First-principles data

Compound & Symmetry & Functional & Remark & Formation energy [eV atom⁻¹] \\
\hline
Fr2HfF6 & P-3m1, trigonal & LDA+SOC & doubtful: it includes the strain energy of another functional's geometry & -3.62 \\
Ga2AlIn2Sb5 & R3m, rhombohedral & DFT-PBEsol & - & -0.08 \\